DFT results

Si3C(11-20) slab (P3m1), slab thickness = 8.4 Å / DFT-r2SCAN / conduction band minimum below the vacuum level 4.5 eV